Simulation summary

1. (112̄0) InAl₃P₃Sb surface in R3m, d_slab = 8.1 Å: DFT (LDA) ionization potential 5.37 eV
2. Na₂H₆PtO₆ in P3̄, sheet, 1-layer: TASK ionization potential 4.95 eV
3. (010) SrMgSn surface in Pnma, d_slab = 9.7 Å: mBEEF ionization potential 3.22 eV
4. (112̄0) Sr₂AuN surface in R3m, d_slab = 5.7 Å: DFT-r2SCAN ionization potential 2.63 eV
5. (100) InGa₂N₂As surface in Imm2, d_slab = 3.4 Å: MS-B86bl ionization potential 4.24 eV
6. (101) CsSrBi surface in P4/nmm, d_slab = 9.6 Å: DFT-HSE06 ionization potential 2.89 eV
7. (110) half-Heusler NaCdAs surface, d_slab = 9.2 Å: HISS ionization potential 4.05 eV
8. In2Ga2STe5 in Cm, (010) surface, 6.2 Å film: optPBE-vdW (remark: doubtful: the cells may differ in a second way, such as a distortion that only some of them made, so their differences needn't come from the stated change) ionization potential 5.41 eV
9. (100) ordered CdS₀.₈Se₀.₂ surface in I4̄, d_slab = 18.6 Å: DFT-PBEsol ionization potential 5.84 eV
10. MgSnAt₄ in C2/m, sheet, thickness of 2 layers: rVV10 ionization potential 5.36 eV
11. (112̄0) CdSnS₂ surface in P6₃mc, d_slab = 4.0 Å: HISS ionization potential 5.89 eV
12. (112̄0) MgCdSeTe surface in R3m, d_slab = 6.6 Å: HISS+SOC ionization potential 6.15 eV
13. Li₂TeCl₆ in P3̄1m, sheet, thickness of 2 layers: r2SCAN+D3(BJ)-ATM ionization potential 7.51 eV
14. GaTaO4 in C2/m, (001) surface, 12.8 Å film: DFT-HSE06 ionization potential 7.88 eV
15. (001) CuTa₂O₆ surface in P1̄, d_slab = 5.9 Å: DFT-PBEsol (remark: not the ground state) ionization potential 4.97 eV
16. (100) NaAlSe₂ surface in I4/mcm, d_slab = 7.5 Å: DFT-PBEsol ionization potential 6.16 eV
17. orthorhombic SiP2 in Pnma, sheet, 3 layers: HSE06+D3(BJ) ionization potential 6.04 eV
18. (110) Cs₂Al₂P₂S surface in C2/m, d_slab = 11.2 Å: HISS+SOC ionization potential 3.79 eV
19. (112̄0) KRuTeO₆ surface in P312, d_slab = 5.2 Å: DFT-r2SCAN (remark: not the ground state) ionization potential 5.38 eV
20. (100) Ag₂SnTe₃ surface in Cmc2₁, d_slab = 20.2 Å: r2SCAN+D3(BJ) ionization potential 4.92 eV
21. (112̄0) KO₃Br surface in R3m, d_slab = 8.9 Å: DFT-r2SCAN ionization potential 6.87 eV
22. (010) Cd₃Se₂Te surface in Fdd2, d_slab = 13.2 Å: mTASK ionization potential 5.81 eV
23. (112̄0) PbSnPo₂ surface in R3̄m, d_slab = 9.2 Å: DFT-HSE06 ionization potential 4.62 eV
24. SiGe in P21/m, (010) surface, 5.9 Å film, hydrogen-capped: DFT-PBEsol ionization potential 4.67 eV